DFT results

compound  method  remark  result
the Σ27 (552)[1-10] symmetric tilt grain boundary in fcc Al  r2SCAN  -  minimum Al-Al internuclear distance 2.68 Å
Σ3 (22-1)/(001) asymmetric tilt boundary about [1-10] in CsCl-type RhAl  r2SCAN  -  minimum Al-Al internuclear distance 2.73 Å; minimum Al-Rh distance 2.44 Å; minimum Rh-Rh internuclear distance 2.78 Å
Σ75 (7-51)[11-2] symmetric tilt grain boundary in CsCl-type NiAl  r2SCAN  may depend on the cell's size  minimum Al-Al internuclear distance 2.58 Å; minimum Al-Ni distance 2.28 Å; minimum Ni-Ni internuclear distance 2.38 Å